Simulation summary

With a mean-field microkinetic model on RPBE//rev-vdW-DF2 (worse than guessing on published processes), we obtain for thermal atomic layer deposition of ruthenium on Ru(0001) from alternating pulses of Ru(p-cymene)(tmm) and N2H4 (doses: 10 Pa for 2 s then 100 Pa for 10 s, with 5 s purges, cymene: p-cymene, tmm: trimethylenemethane) (remark: this model missed its lab check; the model has no sink for the precursor's carbon, so any that stays limits growth; no growth of Ru; that may be false, as this functional puts deposition too far uphill) a net Ru growth per cycle at 100 °C of 0.00 atoms/nm², a net Ru growth per cycle at 200 °C of 0.00 atoms/nm², a net Ru growth per cycle at 300 °C of 0.00 atoms/nm² and a net Ru growth per cycle at 400 °C of 0.00 atoms/nm². Calculations on thermal ALD of RuSi on Ru/Si-terminated CsCl-type RuSi(110) from Ru(chd)(CO)3, then SiH3Cl (doses: 10 Pa for 2 s then 100 Pa for 10 s, with 5 s purges, chd: 1,3-cyclohexadiene) with a mean-field microkinetic model on rev-vdW-DF2 (worse than guessing on published processes) (remark: this model missed its lab check; growth from the precursor alone may be false; the model has no sink for the precursor's carbon, so any that stays limits growth; some by-products' volatility is assumed; saturation is unsure, as dense layers rebuild the surface; no growth of RuSi, with solid C favoured; that may be false, as this functional puts deposition too far uphill) yield a net Ru growth per cycle at 200 °C of 0.00 atoms/nm² and a net Si growth per cycle at 200 °C of 0.00 atoms/nm².